Simulation summary

According to BEEF-vdW, monoclinic WNiS₄ (P2/c) has a volume of 17.2 Å³/atom.
At the GGA-PBEsol level, monoclinic Ir₃Ru₂NiSc₆ (C2/m) (+3% uniaxial strain along [010], other dimensions held) (remark: without LO-TO splitting) shows a top optical phonon of 277 cm-1.